Simulation summary

When rock-salt MgO with 1 Ca for Mg in 16 formula units (stress-free) is calculated with DFT (PBEsol) (remark: not checked against measurements), the energy relative to 0.937 rock-salt MgO + 0.063 rock-salt CaO is 52.1 meV per formula unit.